Computed values

At the LDA level, Ge₆Si₅C [Pmm2] shows a D(E) averaged from about 0.4 eV below to about 0.4 eV above EF of 0.084 states/eV per atom. At the PBEsol+DMFT level, a freestanding sheet of copper titanium telluride (Cu₂TiTe₃) [P2₁/m] (layer count 2) shows a calculated E_gap of 0.00 eV. According to rev-vdW-DF2, VW₂MoSe₅Te₃ [Pm] has a formation energy per atom of -0.43 eV per atom. At the GGA-PBEsol level, Ti₃MoRuCo intermetallic [P4mm] shows a D(E) averaged from about 0.4 eV below to about 0.4 eV above EF of 0.789 states/eV per atom. According to HSE, Mg₄La₂PtCu intermetallic [Amm2] has a calculated E_gap of 0.00 eV. According to GGA-PBEsol, the (001) surface of CdO [Fm-3m] (7.1 Å film) has a fraction of incident light absorbed by the unsupported film at 589 nm of 2.873 % and a fraction of incident light absorbed by the unsupported film at 193 nm of 6.375 %. According to HSE, Ag replacing Cu in Ti₆CuZn intermetallic [P4/mmm] (1 out of 4) has a D(E) averaged from about 0.4 eV below to about 0.4 eV above EF of 0.901 states/eV per atom. According to r²SCAN+rVV10, the (100) surface of Cr3NAs [I4/mcm] (7.9 Å film) (remark: doubtful: the cells may be in different spin or electronic states, so their differences needn't come from the stated change) has a vacuum work function of 3.35 eV. According to PET-MAD-S 1.6 (machine-learned potential), Mg₂PbSn₂Se₂Te₃ [Immm] has a formation energy per atom of -0.68 eV per atom. At the GGA-PBEsol level, a neutral native Mo interstitial in Y₂SiMoO₈ [C2] (24 atoms/cell) (remark: doubtful: it relaxed to a cell whose proportions differ from the given one's by over 8%) shows a calculated largest energy gap near the Fermi level of 1.603 eV and a calculated energy separation between the highest filled and lowest empty states of 0.000 eV. According to HSE, a (11-20) slab of zirconium aluminum carbide (Zr₂AlC) [R-3m] (6.6 Å thick film) has a vacuum work function of 3.03 eV. According to GGA-PBEsol, the (110) surface of galena (PbS) [Fm-3m] (10.4 Å film) has a vacuum work function of 4.34 eV. Experimentally, PbS (Fm-3m) has a work function of 4.8 eV. At the PET-OMat-S (machine-learned potential) level, magnesium lead tin sulfide (Mg₂Pb₂SnS₅) [R3m] shows a bulk modulus B0 of 59 GPa. According to r²SCAN+rVV10, a (001) slab of alpha-YC₂ (9.2 Å thick film) has a vacuum work function of 4.32 eV. According to HSE, a (010) slab of strontium lanthanum copper telluride (SrLaCuTe₃) [P2₁/m] (8.7 Å thick film) has a mean NN distance of 2.866 Å, an extent of the slab's atomic coordinates along the surface normal of 8.007 Å and a smallest interatomic separation of 2.554 Å. According to GGA-PBEsol, a (110) slab of monoclinic wolframite NbScO₄ (3.7 Å thick film) has an E_vac − E_CBM of 3.68 eV. According to r²SCAN, Sn₂Zn₂AgCu₃S₈ [P1] (remark: doubtful: the gap is so narrow that the bands may be crossed or inverted) has a calculated E_gap of 0.12 eV. According to SCAN, Ni replacing Co in cobalt tungsten phosphide (CoWP₂) [P6₃/mmc] (1 out of 8) (remark: doubtful: it includes the strain energy of another functional's geometry) has a substitution energy of -0.04 eV. At the SevenNet-l3i5 (machine-learned potential) level, a neutral Si-on-Cu antisite in ZrCuSi2 [P4/nmm] (32-atom cell, from the pure elements) shows an E_f of 0.13 eV. At the GGA-PBEsol level, a (10-11) slab of Co₂PdNi₂ intermetallic [R-3m] (8.8 Å thick film) shows a magnetization M of 1.03 μB/atom. At the r²SCAN level, a (110) slab of calcium gold aluminum silicide (Ca₂Au₃Al₄Si₂) [Cmmm] (12.2 Å thick film) shows a surface energy γ of 1.11 J m-2. At the r²SCAN level, S replacing Te (site 1 of 2) in mitrofanovite Pt₃Te₄ (1 out of 16) shows an a-axis lattice constant of 3.981 Å, a unit-cell parameter c of 37.01 Å, a mean dopant-site bond length (CN = 3) of 2.496 Å and a relative change in volume per atom of -1.204 %. At the r²SCAN level, the (110) surface of AcBr2I [Cmcm] (8.9 Å film) shows an ionization energy of 6.19 eV. At the WC level, the (110) surface of SrCa3Ge2 [Pmc21] (12.8 Å film) shows an E_vac − E_CBM of 1.08 eV. According to PBEsol+DMFT, VPd3 [Pm-3m] has a maximum long-time d-shell magnetic moment in the paramagnetic phase of 1.628 Bohr magnetons and a largest instantaneous d-shell magnetic moment of 2.386 Bohr magnetons. According to AM05, a neutral Ge antisite on the Sn site (site 1 of 2) in SnSi₂Ge₃ [Pmm2] (24-site supercell, all Δμ = 0 relative to the elemental phases) (remark: doubtful: it includes the strain energy of another functional's geometry) has an E_f of -0.25 eV. At the GGA-PBEsol level, a (100) slab of Sr₂SiO₄ [P2₁/m] (10.4 Å thick film) shows a surface energy γ of 0.67 J m-2. According to BLYP, RbH₂SeI [Pmma] has a calculated largest energy gap near the Fermi level of 3.524 eV and a calculated energy separation between the highest filled and lowest empty states of 3.524 eV. At the OFR2 level, Pb replacing Ge in antiperovskite Ca₃GeN (1 out of 8) (remark: doubtful: it includes the strain energy of another functional's geometry) shows a substitution energy of -0.23 eV. According to GGA-PBEsol, Au₂Cu₃Al₂ intermetallic [C2/m] has a D(E) averaged from about 0.2 eV below to about 0.2 eV above EF of 0.272 states/eV per atom. According to LDA, Mg₄La₂PdPt intermetallic [Amm2] has a calculated E_gap of 0.00 eV. At the HSE12s level, Ba₅Ca intermetallic [P-62m] shows a D(E) averaged from about 0.2 eV below to about 0.2 eV above EF of 1.306 states/eV per atom.